{"compound": "amorphous HfO2 surface bearing 6.7 OH groups per nm²", "system": "reaction InCp → In* + C5H5* (InCp = (cyclopentadienyl)indium), lateral cell area: 1.19 nm²", "method": "ωB97M-V//r2SCAN+rVV10", "remark": "not checked against measurements; one patch of a glass that a learned potential made", "reaction energy with the products still adsorbed, referenced to the separated reactants [eV]": -0.44}